First-principles data

Task: estimate the HSE06 result for a Hf–N defect pair (Hf_Al–N_O) in theta-alumina (most stable configuration of each charge state) (remark: not checked against measurements).
Answer: relaxation volume (charge -1, Fermi level at the valence band top) 14.5 Å³ and relaxation volume (charge -1, Fermi level at the conduction band bottom) 7.2 Å³

Q: What does RPBE//rev-vdW-DF2 give for the dissociation of adsorbed N2H4 into 2 adsorbed NH2 on Mo(110) with 4.5 preadsorbed N(CH3)2 per nm² (lateral cell area: 1.12 nm²) (remark: the barrier may be too high, as the path starts above the reactants' lowest state; the layer rearranges into a higher form than its reference, and a lower one may exist; any barrier to entering the layer is left out)?
A: The energy of the transition state relative to the gas-phase reactant is 1.40 eV.

Task: estimate the r2SCAN-D4/SMD//B3LYP-D4 result for the cleavage by aqueous H3PO4 of the P–O bond in the PSG cluster model PO(OH)2-OPO(OH)2 (3 further explicit waters, etchant at 1 mol/L, a second alternative to the lowest path found, dissociative path) (remark: this method missed its lab check; rough, as a constrained structure stands in for a saddle).
Answer: Gibbs energy barrier at 25 °C (largest rise from the reactants or any minimum reached first) 120.4 kJ/mol

Q: What does ωB97M-V/SMD//B3LYP-D4 give for the aqueous oxidation of the Si-Si bond of SiF-Si at a corner of a ten-atom cage cut from silicon and capped with H, as on a (111) face (a cluster model of silicon) by ClO⁻ (3 further explicit waters, etchant at 1 mol/L, multistep oxidation) (remark: this method missed its lab check; the vibrations don't confirm a saddle; only the oxidant's O transfer was searched, and its Cl transfer may be much faster)?
A: The gas-phase electronic part of the Gibbs energy barrier at 25 °C is -75.3 kJ/mol, the continuum solvation part of the Gibbs energy barrier at 25 °C is 48.7 kJ/mol, the zero-point part of the Gibbs energy barrier at 25 °C is 8.5 kJ/mol, the thermal enthalpy part of the Gibbs energy barrier at 25 °C is -1.9 kJ/mol and the entropic (-TΔS) part of the Gibbs energy barrier at 25 °C is 60.9 kJ/mol.

Task: estimate the rev-vdW-DF2 result for Ni(dmap)2 adsorbed on Al/Ni-terminated NiAl(110) precovered with 12.2 Al per nm² (1.64 nm² cell, dmap: 1-dimethylamino-2-propoxide).
Answer: net Bader charge on the adsorbate -0.95 e and work function change on adsorption -1.51 eV

Q: What does PBEsol give for tetragonal (P42/nmc) ZrO2 with Sn on 6.25% of the cation sites (clamped to the polar phase's (111) plane at +2% biaxial strain, in its own lowest orientation, one quasi-random Zr30Sn2O64 cell) (remark: the same calculation in r2SCAN+rVV10 missed its lab check; the tetragonal cell is distorted, and is tetragonal only on average)?
A: The mean static permittivity (at fixed strain) is 53.9, the static permittivity normal to the film (at fixed strain, with its fourfold axis at about 55° to the film's normal) is 31.5, the lowest principal static permittivity (at fixed strain) is 19.1, the middle principal static permittivity (at fixed strain) is 40.7 and the highest principal static permittivity (at fixed strain) is 101.9.

Task: estimate the PBEsol result for H migration in bulk Cu (remark: the same calculation in r2SCAN missed its lab check).
Answer: activation energy including any defect formation 0.40 eV

Q: What does RPBE//rev-vdW-DF2 give for TiCl4 adsorbed on Al-terminated Al3Ti(110) precovered with 7.1 CH3 per nm² (1.4 nm² cell) (remark: the layer has a lower arrangement that the search missed; the layer is metastable; a rough estimate, and no saddle)?
A: The energy to press the molecule through the layer, relative to the gas is 2.64 eV.

Task: estimate the rev-vdW-DF2 result for Al(CH3)2Cl on the Al-precovered (16.4 atoms nm⁻²), Al/Sc-terminated Al3Sc(111) surface (lateral cell area: 1.16 nm²) (remark: the surface itself rearranges; an adsorbed state may be short-lived).
Answer: shortest bond from adsorbate Al to surface Al 2.67 Å, shortest bond from adsorbate Cl to surface Al 2.28 Å, Al-C bond length within the adsorbate 1.97 Å and Al-Cl bond length within the adsorbate 2.43 Å

Q: What does B2GP-PLYP-D3(BJ)//ωB97X-D3(BJ) give for the gas-phase dissociative ionization e⁻ + TeCl(NHtBu) → Te(NHtBu)⁺ + Cl + 2 e⁻ (remark: not checked against measurements; a ground state's spin is unsure)?
A: The thermochemical threshold energy at 0 K is 10.13 eV.

Task: estimate the r2SCAN result for a Te–vacancy defect pair (Te_As–V_As) in CuAu-type In0.5Ga0.5As (q = +2, mostly random alloy modeled by alternating In/Ga (001) layers).
Answer: Bader charge of Ga (one atom 3.7 Å from the defect's centre) 0.60 e, Bader charge of As (mean over 2 atoms 4.6 Å from the defect's centre) -0.69 e, Bader charge of Ga (one atom 4.7 Å from the defect's centre) 0.67 e, Bader charge of Ga (one atom 4.9 Å from the defect's centre) 0.61 e, Bader charge of As (one atom 5.3 Å from the defect's centre) -0.66 e and Bader charge of As (mean over 2 atoms 5.4 Å from the defect's centre) -0.69 e

Task: estimate the rev-vdW-DF2 result for the band of the Hf-O stretch of OH bonded to Hf (one mode per cell) at the reacting site before the step O-H* + O-Hf(OH)3* → (O)2Hf(OH)2* + H2O (earlier: HfCl4 binds at O-H and loses Cl as HCl, then H2O replaces the grafted group's Cl with OH, releasing HCl (three times)) on hydroxylated m-HfO2(-111) with 2.3 terminal and 2.3 bridging OH groups per nm² (A_cell = 1.3 nm²) (remark: such values missed their lab check in r2SCAN+rVV10).
Answer: harmonic wavenumber 688 cm-1